DFT results

Formula & Symmetry & Functional & Result \\
\hline
Ag$_2$MgCa$_2$ & P4/mbm & r2SCAN meta-GGA & T$_{lum}$ (film thickness 10 nm) 49 %; width of the hyperbolic region 0.00 eV; average interband ε₂ between 800 and 2500 nm 33 \\
HgPa & P$\bar{6}$m2 & r2SCAN meta-GGA & L* value 82; a* value 5; CIELAB b* (+ yellow, − blue) -1; CIE 1976 a,b chroma 5 \\
Sb$_2$Te$_2$Se & R3m & r²SCAN+rVV10 & hole effective mass in the ab plane 0.23 mₑ; hole effective mass along the c axis 0.52 mₑ \\
CuIr$_2$Ti & P4/mmm & r2SCAN meta-GGA & size of the Cu NMR quadrupolar coupling C$_Q$ 7.33 MHz; highest ν$_{NQR}$(Cu) 3.67 MHz \\
ordered PtIn$_{0.5}$Ga$_{0.5}$ & P2$_1$/m & r2SCAN meta-GGA & width of the hyperbolic region 0.00 eV; average interband ε₂ between 800 and 2500 nm 19 \\
Mn2O(BO3) & P21/c & r²SCAN+U & nearest-neighbour B–O distance 1.35 Å; nearest-neighbour Mn–O distance 1.89 Å \\
Ga$_3$Zn$_4$RhSr$_2$ & P$\bar{4}$m2 & r2SCAN meta-GGA & R(450 nm) 57 %; R(550 nm) 59 %; R(633 nm) 59 %; R(650 nm) 60 % \\
Mg$_2$CaCs$_3$Cl$_9$ & P$\bar{3}$m1 & r²SCAN+rVV10 & heat of formation -2.46 eV/atom \\
Fe3AuAl4 & P4/mmm & r2SCAN meta-GGA & nearest-neighbour Fe–Al distance 2.47 Å; nearest-neighbour Au–Al distance 2.69 Å \\
Tl$_2$LiNaI$_4$ & P2/m & r²SCAN+rVV10 & electron density-of-states effective mass 0.45 mₑ; N$_C$ (300 K) 7.7e+18 cm⁻³; splitting between the lowest and second-lowest conduction bands 0.20 eV; valence-band hole effective mass 0.56 mₑ; effective hole mass for density of states calculations 0.63 mₑ; valence band effective density of states N$_v$ at 300 K 1.3e+19 cm⁻³ \\
W4BeB3 & Pmm2 & r2SCAN meta-GGA & average QTAIM atomic volume of W 13.9 Å^3; average QTAIM atomic volume of Be 1.9 Å^3; average QTAIM atomic volume of B 9.0 Å^3 \\
FrCe$_2$CuSe$_4$ & #63 & r²SCAN+rVV10 & average QTAIM atomic volume of Fr 39.0 Å^3; average QTAIM atomic volume of Ce 21.7 Å^3; average QTAIM atomic volume of Cu 15.3 Å^3; average QTAIM atomic volume of Se 35.0 Å^3 \\
InPd$_3$Ba$_2$ & R$\bar{3}$m & r2SCAN meta-GGA & DOS at the Fermi level 0.64 per eV per atom \\
ordered Sr$_{0.5}$Ca$_{0.5}$Se & P6$_3$/mmc & r²SCAN+rVV10 & energy separation between the two highest valence bands 0.21 eV \\
Rb3PbCr2Br9 & Cm & r²SCAN+U+rVV10 shifted to the HSE06 gap & static index of refraction (electronic only) 2.04; ε$_{inf}$ 4.15; index of refraction n for 589 nm light 2.44; Δn(λ → ∞) 0.031; birefringence value (Δn) at λ = 589 nm 0.292; photon energy at which the direct absorption coefficient reaches 1 μm⁻¹ 1.91 eV \\
CrHfB$_4$ & Cmmm & r2SCAN meta-GGA & heat of formation -0.69 eV/atom \\